Calculated properties

AcNbO4 (space group I4_1/a, no. 88) | DFT (r2SCAN) | energy released on reacting with solid Si: 1.26 eV per Si atom | weight gain in the first step of silicon uptake: 9.5 %